DFT results

Within r2SCAN on HSE06 geometries, a substitutional Ga impurity paired with the Fe interstitial in diamond cubic Si (charge 0, spin 3/2, about C3v symmetry, nucleus: Si with 4 Si at 2.35 to 2.39 Å and 1 Fe at 2.79 Å, 2.79 Å from the atom with the most spin, mean of 3 alike) (remark: the isotropic part lacks core polarization) is found to have an A_iso(²⁹Si) of -4.62 MHz and a ²⁹Si anisotropic HFCC A_aniso (A∥ = A_iso + 2A_aniso) of 0.97 MHz.
Within HSE06 hybrid DFT, C on N's site in beta-Si3N4 (space group P63/m) (charge 0, spin 1/2, on the N site with 3 Si at a mean 1.73 Å, about C3h symmetry, nucleus: Si with 4 N at 1.73 to 1.74 Å, 3.38 Å from the atom with the most spin, mean of 6 alike) (remark: the isotropic part lacks core polarization) is found to have an A_iso(²⁹Si) of 1.51 MHz and a ²⁹Si anisotropic HFCC A_aniso (A∥ = A_iso + 2A_aniso) of -0.53 MHz.
Within PBEsol on HSE06 geometries, P on Si's site next to a vacancy of C in 4H-SiC (space group P63mc) (4H polytype, charge 0, spin 1/2, on the quasi-cubic site of C and the quasi-cubic site of Si, about Cs symmetry, nucleus: Si with 3 C at 1.89 to 1.98 Å, 3.01 Å from the atom with the most spin, mean of 2 alike) (remark: the isotropic part lacks core polarization) is found to have an A_iso(²⁹Si) of -53.7 MHz and a ²⁹Si anisotropic HFCC A_aniso (A∥ = A_iso + 2A_aniso) of -6.98 MHz.